Experimentally, NbC (Fm-3m) has a zone-centre TO phonon of 17 THz, or 567 cm⁻¹ (zone-centre optical mode, TO and LO not distinguished). Within RPBE, rock-salt niobium carbide (Fm-3m) is found to have a zone-center TO phonon frequency of 505 cm^-1.

In the lab, BaSe (Fm-3m) shows a zone-centre TO phonon of 100 cm⁻¹. Within rVV10, rock-salt barium selenide (Fm-3m) is found to have a zone-center TO phonon frequency of 108 cm^-1.

Experiment gives CdTe (F-43m) a zone-centre TO phonon of 141 cm⁻¹ (zincblende, approximate, fundamental infrared lattice vibration). zinc-blende cadmium telluride (F-43m) was studied in r2SCAN+D4, where its zone-center TO phonon frequency equals 139 cm^-1.

When SrO (Fm-3m) is measured, the zone-centre TO phonon is 227 cm⁻¹. B1 strontium oxide was studied in optB88-vdW, where its zone-center TO phonon frequency equals 213 cm^-1.

As measured, AgF (Fm-3m) has a zone-centre TO phonon of 176 cm⁻¹ (low temperature). rock-salt silver fluoride (Fm-3m) was studied in PET-MAD, harmonic, on a structure that the potential relaxed and DFT didn't, where its zone-center TO phonon frequency equals 203 cm^-1.

In the lab, SnTe (Fm-3m) shows a zone-centre TO phonon of 3.2 meV (rock salt, 4 K). cubic tin telluride was studied in PET-OMat, harmonic, on a structure that the potential relaxed and DFT didn't (remark: negative for an imaginary frequency, so the structure is unstable in this method), where its zone-center TO phonon frequency equals -28.1 cm^-1.

As measured, SrSe (Fm-3m) has a zone-centre TO phonon of 141 cm⁻¹. B1 strontium selenide was studied in optB86b-vdW, where its zone-center TO phonon frequency equals 138 cm^-1.

Within PBEsol, monoclinic potassium lutetium tungstate (remark: the highest polar mode's) is found to have a zone-center TO phonon frequency of 908 cm^-1.

Measurements on CuI (F-43m) find a zone-centre TO phonon of 128 cm⁻¹ (zinc blende, 190 K, Raman). Within HSE06+D3, zinc-blende copper(I) iodide is found to have a zone-center TO phonon frequency of 146 cm^-1.

Experiment gives BP (F-43m) a zone-centre TO phonon of 799 cm⁻¹ (zincblende, 298 K, Raman scattering). zinc-blende BP (F-43m) was studied in optB88-vdW, where its zone-center TO phonon frequency equals 795 cm^-1.

Cu2CoSnS4 (I-42m) was studied in r2SCAN (remark: the highest polar mode's), where its zone-center TO phonon frequency equals 343 cm^-1.

As measured, Sn (Fd-3m) has a zone-centre TO phonon of 6 THz (α (diamond)) and a zone-centre LO phonon of 200 cm⁻¹ (298 K, semiconducting form). diamond cubic tin was studied in revPBE, where its zone-center TO phonon frequency equals 168 cm^-1 and its νLO(Γ) equals 168 cm^-1.